La₃Ni₄Al₂ (space group C2/m) was studied in DFT-r2SCAN, where its spectral reflectance R(λ) at 450 nm equals 54 %, its spectral reflectance R(λ) at 550 nm equals 55 %, its spectral reflectance R(λ) at 633 nm equals 57 % and its spectral reflectance R(λ) at 650 nm equals 58 %.
Within DFT-r2SCAN, La₂Ir₂Sn (space group C2/c) is found to have a mean Bader effective charge QB of La of 1.45 e, a mean Bader effective charge QB of Ir of -1.36 e and a mean Bader effective charge QB of Sn of -0.18 e.